compound & theory & remark & result \\
\hline
the gas-phase reaction W(OtBu)5 → W(OH)(OtBu)4 + Me2C=CH2 & PBE0-D3(BJ)//ωB97M-V & not checked against measurements; the functionals disagree widely & enthalpy of activation at 298 K (one step) 151.6 kJ mol⁻¹ \\
the gas-phase reaction GeH4 + NH3 → GeH3(NH2) + H2 & PBE0-D3(BJ) & not checked against measurements; the barrier from the reactants' complex may be much higher & single-step enthalpy of the transition state relative to separated reactants at 298 K 197.5 kJ mol⁻¹; ΔS‡ (298 K, 1 bar), one step, relative to separated reactants -125 J/(mol K) \\